We ran r2SCAN+rVV10 on a Cl atom (bonded to Ti) of intact adsorbed TiCl4 on bare monoclinic HfO2(-111) (coverage 0.76 per nm²) and found that its bond length Cl-Ti is 2.19 Å and its height above the adsorbate-free surface's top heavy atom is 3.3 Å.
When an In atom (bonded to 6 O; 3.94 Å from the defect) at interstitial H (charge -1; as H on metal; nearest metals Ga at 1.6 Å, Zn at 1.8 Å, Zn at 2.5 Å, Ga at 2.6 Å and Zn at 2.7 Å) in amorphous InGaZnO4 (cooled at 3 K/ps) is calculated with DFT-r2SCAN (remark: such values missed their lab check, which had only other elements; a learned potential made the glass; usually not the lowest form at this charge), the quadrupole coupling C_Q of ¹¹⁵In is -261 MHz and the field-gradient asymmetry η is 0.72.
We ran transition-state theory on HSE06-D3(BJ)//r2SCAN+rVV10 with a ωB97M-V cluster correction on the etch step (*O)2SiF2 + CHF3(g) → (*O)SiF3 + *OCHF2 (CHF3 breaking the Si-O back bond) on amorphous SiO2 with 4.1 F per nm² (at the Si that starts bonded to F at 1.56, F at 1.58, O at 1.60 and O at 1.61 Å, whose 1.61 Å bond breaks, 1.45 nm² cell) (remark: r2SCAN+rVV10 missed its lab check on barriers; one patch of a glass that a learned potential made; one site of one small amorphous model; the surface is metastable, as it has a lower form) and found that its log10 of the rate of crossing the barrier in s⁻¹ (from the gas at 1 Torr, per free site, 25 °C) is -39.2, its log10 of the rate of crossing the barrier in s⁻¹ (from the gas at 1 Torr, per free site, 250 °C) is -21.7, its log10 of the rate of crossing the barrier in s⁻¹ (from the gas at 1 Torr, per free site, 600 °C) is -12.2, its log10 of the rate constant of crossing the barrier in s⁻¹ (from the adsorbed state, 25 °C) is -32.8, its log10 of the rate constant of crossing the barrier in s⁻¹ (from the adsorbed state, 250 °C) is -13.8 and its log10 of the rate constant of crossing the barrier in s⁻¹ (from the adsorbed state, 600 °C) is -3.6.
We ran transition-state theory on r2SCAN+rVV10 on the reaction O-H* + Ru(tmm)(CO)3 → O-Ru(CO)3(tmm·H)* (Ru(tmm)(CO)3 = tricarbonyl(trimethylenemethane)ruthenium) on β-Si3N4(0001) with 6.0 OH/nm² and 6.0 NH/nm² (A = 1.50 nm², P = 10 Pa) (remark: this method missed its lab check on sticking probabilities; a lower path may exist; the slab has a lower form) and found that its Arrhenius activation energy of the reaction from the adsorbed state (250 °C) is 1.39 eV, its log10 of the prefactor of the reaction from the adsorbed state in s⁻¹ (250 °C) is 12.6, its log10 of the rate constant of the reaction from the adsorbed state in s⁻¹ (250 °C) is -0.8, its log10 of the reverse rate constant in s⁻¹ (250 °C) is 0.9 and its log10 of the forward rate per site in s⁻¹, ignoring the reverse reaction (250 °C) is -8.6.